Crystal	Space group	System	Method	Result	observed
sodium iron sulfide (NaFeS2)	No. 122	transition: Néel	r2SCAN fit to orders, mean field	MFA antiferromagnetic transition temperature T_N by energy-mapping analysis 1943 K	-
RbMnBr3	Pm-3m	transition: Néel	r2SCAN fit to orders, mean field	MFA antiferromagnetic transition temperature T_N by energy-mapping analysis 209 K	-
cobalt iron vanadium oxide (CoFeVO5)	No. 15	transition: Néel	r2SCAN+U fit to orders	MFA antiferromagnetic transition temperature T_N by energy-mapping analysis 446 K; Curie–Weiss temperature ΘCW from exchange parameters fitted to magnetic orderings -353 K; magnon bandwidth W from a fit to the energies of magnetic configurations 57 meV; magnon velocity from energy mapping 18.5 km s⁻¹	-
sodium molybdenum fluoride (NaMo2F7)	No. 225	transition: Néel	r2SCAN+U fit to orders	MFA antiferromagnetic transition temperature T_N by energy-mapping analysis 377 K; Curie–Weiss temperature ΘCW from exchange parameters fitted to magnetic orderings -386 K; magnon bandwidth W from a fit to the energies of magnetic configurations 65 meV; magnon velocity from energy mapping 23.1 km s⁻¹	-
barium iron oxide (BaFe2O4)	No. 36	transition: Néel	r2SCAN+U fit to orders	MFA antiferromagnetic transition temperature T_N by energy-mapping analysis 1280 K; Curie–Weiss temperature ΘCW from exchange parameters fitted to magnetic orderings -1296 K; magnon bandwidth W from a fit to the energies of magnetic configurations 133 meV; magnon velocity from energy mapping 37.0 km s⁻¹	-
barium zinc iron oxide (Ba4Zn2Fe2O9)	No. 5	transition: Néel	r2SCAN fit to orders, mean field	MFA antiferromagnetic transition temperature T_N by energy-mapping analysis 908 K	-
sodium manganese phosphide (NaMnP)	No. 129	transition: Néel	r2SCAN+rVV10 fit to orders, mean field	MFA antiferromagnetic transition temperature T_N by energy-mapping analysis 1781 K	-
cesium nickel iodide (Cs3Ni2I7)	No. 139	transition: Néel	r2SCAN+rVV10 fit to orders, mean field	MFA antiferromagnetic transition temperature T_N by energy-mapping analysis 760 K	-
spinel Mn2CaO4	No. 141	transition: Néel	r2SCAN+U fit to orders	MFA antiferromagnetic transition temperature T_N by energy-mapping analysis 132 K; Curie–Weiss temperature ΘCW from exchange parameters fitted to magnetic orderings -176 K	-
potassium titanium fluoride (KTiF3)	No. 62	transition: Néel	r2SCAN+U fit to orders	MFA antiferromagnetic transition temperature T_N by energy-mapping analysis 28 K; Curie–Weiss temperature ΘCW from exchange parameters fitted to magnetic orderings -30 K; magnon bandwidth W from a fit to the energies of magnetic configurations 7 meV; magnon velocity from energy mapping 3.6 km s⁻¹	-
NiMnO2	R-3m	transition: Néel	r2SCAN+U fit to orders	MFA antiferromagnetic transition temperature T_N by energy-mapping analysis 381 K; Curie–Weiss temperature ΘCW from exchange parameters fitted to magnetic orderings -360 K; magnon bandwidth W from a fit to the energies of magnetic configurations 92 meV; magnon velocity from energy mapping 19.1 km s⁻¹	-
CrClF2	I41/amd	transition: Néel	r2SCAN+U fit to orders	MFA antiferromagnetic transition temperature T_N by energy-mapping analysis 116 K; Curie–Weiss temperature ΘCW from exchange parameters fitted to magnetic orderings -46 K; magnon bandwidth W from a fit to the energies of magnetic configurations 26 meV; magnon velocity from energy mapping 5.8 km s⁻¹	-
MnFeO3	Cc	transition: Néel	r2SCAN+U fit to orders	MFA antiferromagnetic transition temperature T_N by energy-mapping analysis 660 K; Curie–Weiss temperature ΘCW from exchange parameters fitted to magnetic orderings -700 K; magnon bandwidth W from a fit to the energies of magnetic configurations 84 meV; magnon velocity from energy mapping 5.3 km s⁻¹	-
manganese chloride (MnCl2)	No. 58	transition: Néel	r2SCAN+U fit to orders	MFA antiferromagnetic transition temperature T_N by energy-mapping analysis 120 K; Curie–Weiss temperature ΘCW from exchange parameters fitted to magnetic orderings -103 K; magnon bandwidth W from a fit to the energies of magnetic configurations 14 meV; magnon velocity from energy mapping 5.1 km s⁻¹	MnCl2 (phase not stated): Curie-Weiss temperature 3 K (2 to 800 K)
potassium manganese oxide (KMnO2)	No. 59	transition: Néel	r2SCAN+U+rVV10 fit to orders, mean field	MFA antiferromagnetic transition temperature T_N by energy-mapping analysis 198 K	-
aluminum chromium oxide (AlCr3O6)	No. 3	transition: Néel	r2SCAN+U fit to orders, mean field	MFA antiferromagnetic transition temperature T_N by energy-mapping analysis 268 K	-